{"compound": "Ir3Os3W", "space_group": "P63/m, #176", "method": "r2SCAN", "magnetization M [μB per atom]": 0.0}
{"compound": "copper(I) vanadate (Cu3VO4)", "space_group": "I-42m, #121", "method": "HSE06", "magnetization M [μB per atom]": 0.0}
{"compound": "Ag2SiSe3", "space_group": "Cmc21, #36", "method": "r²SCAN+rVV10", "magnetization M [μB per atom]": 0.0}
{"compound": "In2MgSb2Te", "space_group": "Cmc21, #36", "method": "r²SCAN+rVV10", "magnetization M [μB per atom]": 0.0}
{"compound": "Fe3MnN5", "space_group": "P3m1, #156", "method": "r2SCAN", "remark": "the magnetic order is undecided", "magnetization M [μB per atom]": 0.3}
{"compound": "W6NbMnSr24N32", "space_group": "Cm, #8", "method": "r²SCANh", "magnetization M [μB per atom]": 0.0}
{"compound": "FeCaO2", "space_group": "R-3m, #166", "method": "r2SCAN", "magnetization M [μB per atom]": 0.0}
{"compound": "copper aluminate (CuAl2O4)", "space_group": "P4122, #91", "method": "r²SCAN+U", "magnetization M [μB per atom]": 0.0}
{"compound": "Pt3Ni2Mn", "space_group": "P-3m1, #164", "method": "r2SCAN", "remark": "the magnetic order is undecided", "magnetization M [μB per atom]": 0.0}
{"compound": "Au2Al3Sn", "space_group": "R-3m", "method": "r2SCAN", "magnetization M [μB per atom]": 0.0}
{"compound": "MgGe2TeSe2", "space_group": "P-3m1, #164", "method": "r²SCAN+rVV10", "magnetization M [μB per atom]": 0.0}
{"compound": "In14Mg9GeS32", "space_group": "P1, #1", "method": "r2SCAN", "magnetization M [μB per atom]": 0.0}